First-principles data

Q: What does r²SCAN+rVV10 give for a surface Ir atom (bonded to 9 Ir, and to C of the adsorbate; 1.1 Å below the adsorbate-free surface's top heavy atom; one of 2 alike) beside intact adsorbed MgCp2 on Ir(111) slab with a p(2×2) array of O adatoms in threefold fcc positions (¼ monolayer) (adsorbed at an areal density of 0.98/nm²) (remark: partly dissociated, with a bond stretched by over 18%)?
A: The length of the shortest iridium–iridium bond is 2.71 Å, the maximum Ir–Ir bond length is 2.81 Å and the iridium–carbon bond distance to the adsorbate is 2.30 Å.